Calculated properties

Crystal & Symmetry & Case & Theory & Remark & Result \\
\hline
Si & Fd-3m & interstitial F at the 30° Shockley partial, Burgers vector 1/6⟨112⟩, line along ⟨110⟩, glide plane (111), core structure: glide set, with its core atoms paired along the line, one defect per 15.4 Å of line & dielectric-dependent r2SCAN hybrid on r2SCAN geometries & the same calculation in r2SCAN missed its lab check & dislocation binding energy with the Fermi level at the middle of the band gap, positive if attractive, defect charge +1 in the bulk and -1 at the dislocation core 0.93 eV \\
aluminium nitride & P63mc & Mg on Al's site at the threading mixed (a+c) dislocation, b = 1/3⟨11-23⟩, line direction [0001], slip plane (1-100), lowest-energy core found, one defect every 10.0 Å along the line & HSE06 on r2SCAN geometries & the same calculation in r2SCAN missed its lab check in Si; may not be converged with the cell's size & dislocation binding energy for a Fermi level 1.35 eV above the valence band maximum, positive if attractive 2.46 eV; dislocation binding energy for a Fermi level 4.15 eV above the valence band maximum, positive if attractive 1.24 eV \\